Calculated properties

| Formula | Space group | Method | Volume [Å³ per atom] |
|---|---|---|---|
| InGa$_2$Al$_3$P$_6$ | P3m1, #156 | HSE06 | 21.3 |